* 3R-NbSe2 (space group R3m): PBEsol+DMFT largest lasting moment of a d shell in the paramagnet 0.272 μB, largest instantaneous moment of a d shell 1.713 μB, mass enhancement of the quasiparticles 1.190